DFT results

Calculations on an O atom (bonded to 2 Si at 1.60 to 1.71 Å with an angle of 128°; 2.2 Å from the defect's centre; 4.1 Å into the amorphous SiO2 from the interface at the Si face (0001) of 4H-SiC) at interstitial H (charge -1; 2.1 Å into the amorphous SiO2 from the interface at the Si face (0001) of 4H-SiC) in a stack of N-incorporated SiO2 on the polar surfaces of 4H-SiC with r²SCAN ΔSCF on HSE06 geometries (remark: atoms' shifts narrowly missed their lab check; one small model of the interface) yield a core-level O 1s binding-energy shift (relative to the mean line inside the amorphous SiO2 without the defect) of -2.10 eV. With PBEsol ΔSCF on r²SCAN+rVV10 geometries, we obtain for an O atom (bonded to Ru, and to Hf of the surface) of intact adsorbed RuO4 on hydroxylated (001) surface of monoclinic HfO2 with 7.6 bridging OH groups per nm² (0.95 nm⁻² coverage) (remark: not checked against measurements; less sure, as electrons probably drifted into a level that the hole pulls down) a core-level O 1s binding-energy shift (relative to O bonded to Ru in gaseous RuO4) of -2.28 eV. Calculations on an O atom (bonded to 2 Al at 1.76 to 1.84 Å and 1 Ga at 1.80 Å; 2.8 Å from the defect's centre; 0.2 Å into the amorphous Al2O3 from the interface) at an O vacancy with added F (charge +1; 1.2 Å into the amorphous In3GaZn2O8 from the interface) in a stack of a-Al2O3-coated a-In3GaZn2O8 with HSE06 ΔSCF (remark: atoms' shifts narrowly missed their lab check; one small model of the interface) yield a core-level O 1s binding-energy shift (relative to the same atom without the defect) of 0.65 eV. Calculations on an O atom (of a hydroxyl; neighbours In at 2.23 Å (which has 7 O), In at 2.24 Å (6 O), In at 2.52 Å (5 O); H at 0.967 Å; 0.97 Å from the defect) at interstitial H (charge -1; as a hydroxyl; nearest metals In at 2.5 Å, In at 2.7 Å, In at 2.9 Å, In at 2.9 Å and In at 3.1 Å) in amorphous-phase In2O3 with HSE06 ΔSCF on r²SCAN geometries (remark: a learned potential made the glass; the structure isn't a minimum in HSE06; it may ionize in a larger cell; metals trap two of the electrons, and in HSE06 such forms are almost never as stable as charge +1; without the cell's charged background, about 0.2 eV higher per unit of positive charge) yield a core-level O 1s binding-energy shift (relative to its element's mean in the defect-free film) of 1.02 eV. With HSE06 ΔSCF, we obtain for an O atom (bonded to 1 H at 0.98 Å and 2 Hf at 2.17 to 2.26 Å; bonded to the added H; 2.1 Å into the amorphous HfO2 from the interface) at interstitial H (charge +1; 1.9 Å into the amorphous HfO2 from the interface) in a stack of amorphous HfO2 on amorphous Al2O3 (remark: atoms' shifts narrowly missed their lab check; one small model of the interface; includes a wider rearrangement of the stack) a core-level O 1s binding-energy shift (relative to the mean line inside the amorphous HfO2 without the defect) of 1.73 eV. Calculations on an O atom (of a hydroxyl; neighbours Zn at 2.08 Å (which has 5 O), In at 2.17 Å (6 O), In at 2.32 Å (6 O); H at 0.981 Å; 0.98 Å from the defect) at interstitial H (charge -1; as a hydroxyl; nearest metals In at 2.2 Å, In at 2.5 Å, Zn at 2.5 Å, In at 2.9 Å and Zn at 3.2 Å) in amorphous In-Zn oxide (In:Zn = 2:1) with LAK ΔSCF on r²SCAN geometries (remark: a learned potential made the glass; it may ionize in a larger cell; metals trap two of the electrons, and in HSE06 such forms are almost never as stable as charge +1; without the cell's charged background, about 0.2 eV higher per unit of positive charge) yield a core-level O 1s binding-energy shift (relative to its element's mean in the defect-free film) of 1.21 eV. With HSE06 ΔSCF on r²SCAN+rVV10 geometries, we obtain for an O atom (bonded to C, and to 2 La of the surface) of intact adsorbed acetic acid on bare hexagonal La2O3(0001) (coverage 0.83 per nm²) (remark: its lab check passed, but had no case like this; the substrate's O line converged slowly; at best metastable, as a reacted form is lower; a little less sure, as it converged slowly) a core-level O 1s binding-energy shift (relative to the substrate's own line) of 1.77 eV. Calculations on an O atom (neighbours In at 2.13 Å (which has 5 O), In at 2.16 Å (5 O), In at 2.20 Å (6 O), In at 2.42 Å (6 O); 3.38 Å from the defect) at an O vacancy holding two H (charge 0; as two H on metals; the missing O was bonded to 2 In and 1 Zn; nearest metals Zn at 2.0 Å, In at 2.2 Å, In at 2.5 Å, Zn at 2.7 Å and In at 3.5 Å) in In-Zn-O in the amorphous phase (In:Zn at. ratio 5:1) with r²SCAN ΔSCF (remark: not checked against measurements; a learned potential made the glass; includes a lasting rearrangement of the glass) yield a core-level O 1s binding-energy shift (relative to its element's mean in the defect-free film) of -0.10 eV. Calculations on an O atom (neighbours Ga at 1.84 Å (which has 4 O), Zn at 1.91 Å (4 O), Zn at 1.97 Å (5 O), In at 2.63 Å (4 O); H at 2.05 Å; 2.05 Å from the defect) at an O vacancy with one H 3.1 Å away (charge -1; as H on metal; the missing O was bonded to 1 In, 2 Ga and 1 Zn; the metals nearest to the vacant site are Zn at 1.6 Å, In at 2.0 Å, Ga at 2.3 Å, In at 3.2 Å and Ga at 3.4 Å) in a-InGaZnO4 (low density, 5.24 g/cc) with LAK ΔSCF on r²SCAN geometries (remark: not checked against measurements; a learned potential made the glass; it may ionize in a larger cell; metals trap two of the electrons, and in HSE06 such forms are almost never as stable as charge +1; without the cell's charged background, about 0.2 eV higher per unit of positive charge) yield a core-level O 1s binding-energy shift (relative to its element's mean in the defect-free film) of -0.52 eV. With PBEsol ΔSCF on r²SCAN+rVV10 geometries, we obtain for an O atom (in C8H23OSb2Si2; bonded to C and Sb; accepting an H bond from O) of the adsorbed product of the step O-Sb(OEt)2* + Sb(SiMe3)3 → O-Sb(OEt)(Sb(SiMe3)2)* + SiMe3(OEt) (earlier: Sb(OEt)3 binds at O-H and loses OEt as EtOH) on α-cristobalite SiO2(101) surface with 4.9 single silanol groups per nm² (0.61 nm⁻² coverage) (remark: not checked against measurements; the product may have lower forms; less sure, as electrons probably drifted into a level that the hole pulls down) a core-level O 1s binding-energy shift (relative to O bonded to C and Sb in gaseous Sb(OEt)3) of 0.15 eV. With PBEsol ΔSCF on HSE06 geometries, we obtain for an O atom (bonded to 3 Hf at 2.06 to 2.19 Å; 3.7 Å from the defect's centre; 1.9 Å into the amorphous HfO2 from the interface) at a Ge dangling bond (backed by three Ge) (charge 0; spin moment 1 μB; 0.4 Å into the Ge from the interface) in a stack of HfO2/Ge(001) stack (remark: atoms' shifts narrowly missed their lab check; one small model of the interface; the mean of any spin-split line; includes a wider rearrangement of the stack) a core-level O 1s binding-energy shift (relative to the mean line inside the amorphous HfO2 without the defect) of -0.67 eV. With HSE06 ΔSCF, we obtain for an O atom (bonded to 4 Hf at 2.06 to 2.65 Å; 2.5 Å from the defect's centre; 5.2 Å into the amorphous HfO2 from the interface) at interstitial H (charge +1; 4.0 Å into the amorphous HfO2 from the interface) in a stack of a-HfO2-coated a-SiO2 (remark: atoms' shifts narrowly missed their lab check; one small model of the interface; includes a wider rearrangement of the stack) a core-level O 1s binding-energy shift (relative to the same atom without the defect) of -0.07 eV. Calculations on an O atom (neighbours Ga at 1.85 Å (which has 4 O), Ga at 1.88 Å (4 O), Zn at 1.97 Å (4 O); 2.4 Å from the defect) at interstitial H (charge -1; as H on metal; nearest metals Zn at 1.6 Å, Zn at 2.0 Å, Zn at 2.4 Å, Ga at 2.5 Å and Ga at 2.9 Å) in Ga-Zn-O in the amorphous phase (Ga:Zn at. ratio 1:2) with LAK ΔSCF on r²SCAN geometries (remark: not checked against measurements; a learned potential made the glass; usually not the lowest form at this charge; includes a lasting rearrangement of the glass; without the cell's charged background, about 0.2 eV higher per unit of positive charge) yield a core-level O 1s binding-energy shift (relative to its element's mean in the defect-free film) of -0.16 eV. Calculations on an O atom (bonded to C and Si, and to Ti of the surface) of intact adsorbed SiMe3(OMe) on pristine (101) facet of anatase TiO2 (0.86 nm⁻² coverage) with PBEsol ΔSCF on r²SCAN+rVV10 geometries (remark: not checked against measurements) yield a core-level O 1s binding-energy shift (relative to O bonded to C and Si in gaseous SiMe3(OMe)) of 0.46 eV. With PBEsol ΔSCF on r²SCAN+rVV10 geometries, we obtain for an O atom (in C4H10AlO; bonded to C and Al; accepting an H bond from O) of the adsorbed product of the step O-H* + AlMe2(OiPr) → O-AlMe(OiPr)* + CH4 on hydroxyl-terminated α-Al2O3(0001) at a bridging OH coverage of 15.3 nm⁻² (0.73 nm⁻² coverage) (remark: not checked against measurements; the product may have lower forms) a core-level O 1s binding-energy shift (relative to O bonded to C and Al in gaseous AlMe2(OiPr)) of -2.12 eV. Calculations on an O atom (bonded to C, and to Cu of the surface; accepting an H bond from O) of intact adsorbed hexafluoroacetylacetone (enol) on pristine copper (100) substrate (0.99 nm⁻² coverage) with PBEsol ΔSCF on r²SCAN+rVV10 geometries (remark: not checked against measurements) yield a core-level O 1s binding-energy shift (relative to O bonded to C in gaseous Hhfac, after adding the adsorbate-free surface's work function) of -3.43 eV. With r²SCAN ΔSCF, we obtain for an O atom (neighbours Zn at 1.98 Å (which has 5 O), Zn at 2.08 Å (6 O), In at 2.14 Å (5 O), In at 2.18 Å (5 O)) in amorphous phase of In-Ga-Zn-O with 3:1:1 cation stoichiometry (pristine structure from quench run 8) (remark: not checked against measurements; a learned potential made the glass) a core-level O 1s binding-energy shift (relative to its element's mean in the defect-free film) of -0.31 eV. Calculations on an O atom (in C5H7O2; bonded to C, and to Ir of the surface; O-C 1.25 Å, O-surface Ir 2.14 Å) of the adsorbed product of the step Cu(acac)2 → Cu(acac)* + acac* on pristine iridium (111) substrate (0.98 nm⁻² coverage) with r²SCAN ΔSCF on r²SCAN+rVV10 geometries (remark: not checked against measurements; the product may have lower forms) yield a core-level O 1s binding-energy shift (relative to O bonded to 2 H in gaseous H2O, after adding the adsorbate-free surface's work function) of -3.04 eV, an initial-state part of the O 1s shift (relative to O bonded to 2 H in gaseous H2O, after adding the adsorbate-free surface's work function) of 2.23 eV and a final-state (screening) part of the O 1s shift (relative to O bonded to 2 H in gaseous H2O, after adding the adsorbate-free surface's work function) of -5.27 eV. Calculations on an O atom (bonded to 3 Si at 1.78 to 1.90 Å; 2.3 Å from the defect's centre; 1.8 Å into the amorphous SiO2 from the Si0.75Ge0.25/SiO2 interface at the channel's upper face) at a Si dangling bond (backed by one Ge, one O and one Si) with added O (charge +1; 0.2 Å into the Si0.75Ge0.25 from the Si0.75Ge0.25/SiO2 interface at the channel's upper face) in a stack of HfO2/SiO2 on Si0.75Ge0.25(001) strained to Si with PBEsol ΔSCF on HSE06 geometries (remark: atoms' shifts narrowly missed their lab check; one small model of the interface; the alloy is an ordered stand-in; the defect has rebonded away from its first site) yield a core-level O 1s binding-energy shift (relative to the mean line inside the amorphous SiO2 on the channel's upper face without the defect) of 1.47 eV, an initial-state part of the O 1s shift (relative to the mean line inside the amorphous SiO2 on the channel's upper face without the defect) of 2.34 eV and a final-state (screening) part of the O 1s shift (relative to the mean line inside the amorphous SiO2 on the channel's upper face without the defect) of -0.87 eV. With HSE06 ΔSCF on r²SCAN geometries, we obtain for an O atom (of a hydroxyl; neighbours In at 2.16 Å (which has 6 O), In at 2.24 Å (4 O); H at 0.973 Å; 0.97 Å from the defect) at interstitial H (charge -1; as a hydroxyl; nearest metals In at 2.5 Å, Ga at 2.7 Å, In at 2.8 Å, In at 2.8 Å and In at 3.1 Å) in In-Ga-O in the amorphous phase (In:Ga at. ratio 3:1) (remark: a learned potential made the glass; metals trap two of the electrons, and in HSE06 such forms are almost never as stable as charge +1; without the cell's charged background, about 0.2 eV higher per unit of positive charge) a core-level O 1s binding-energy shift (relative to its element's mean in the defect-free film) of 0.70 eV. Calculations on an O atom (bonded to 2 Si at 1.65 to 1.66 Å and 1 Zr at 2.37 Å; 3.6 Å from the defect's centre; 0.7 Å into the amorphous SiO2 from the interface) at interstitial H (charge +1; 0.9 Å into the amorphous ZrO2 from the interface) in a stack of amorphous ZrO2 on amorphous SiO2 with HSE06 ΔSCF (remark: atoms' shifts narrowly missed their lab check; one small model of the interface; includes a wider rearrangement of the stack) yield a core-level O 1s binding-energy shift (relative to the same atom without the defect) of 0.07 eV. With r²SCAN ΔSCF on HSE06 geometries, we obtain for an O atom (bonded to 3 Al at 1.85 to 1.94 Å; 5.0 Å from the defect's centre; 0.6 Å into the amorphous Al2O3 from the interface) at an O vacancy (charge +2; 1.0 Å into the amorphous InGaZn4O7 from the interface) in a stack of a-Al2O3-coated a-InGaZn4O7 (remark: atoms' shifts narrowly missed their lab check; one small model of the interface; includes a wider rearrangement of the stack) a core-level O 1s binding-energy shift (relative to the mean line inside the amorphous Al2O3 without the defect) of 1.26 eV. Calculations on an O atom (in C6H14O3V; bonded to C and V; accepting an H bond from N; one of 2 alike) of the adsorbed product of the step N-H* + VO(OiPr)3 → N-VO(OiPr)2* + iPrOH on (0001) face of beta-Si3N4 bearing 6.0 NH2 and 6.0 NH species per square nanometre (0.67 nm⁻² coverage) with PBEsol ΔSCF on r²SCAN+rVV10 geometries (remark: not checked against measurements; the product may have lower forms) yield a core-level O 1s binding-energy shift (relative to O bonded to C and V in gaseous VO(OiPr)3) of -1.29 eV. Calculations on an O atom (neighbours Ga at 1.83 Å (which has 4 O), Ga at 1.89 Å (4 O), In at 2.25 Å (6 O)) in amorphous phase of In-Ga-Zn-O with 1:3:6 cation stoichiometry (pristine structure from quench run 5) with LAK ΔSCF on r²SCAN geometries (remark: not checked against measurements; a learned potential made the glass) yield a core-level O 1s binding-energy shift (relative to its element's mean in the defect-free film) of 0.39 eV.